Simulation summary

PET-OMat-S (machine-learned potential) run on Ti₃IrSi₄ in #6 (remark: without LO-TO splitting) finished: highest-frequency Γ mode without LO–TO splitting = 429 cm-1
r2SCAN run on fluorite MgF2 in Fm-3m (remark: doubtful: it includes the strain energy of another functional's geometry) finished: total energy with respect to the Pa3̄ structure = 94.23 meV per atom
PBEsol run on Hg₃PbTe₄ in #8 finished: formation energy per atom = -0.1 eV atom⁻¹
PBEsol run on Fe₂CoNi₂ in #107 (remark: doubtful) finished: formation energy per atom = 0.0 eV atom⁻¹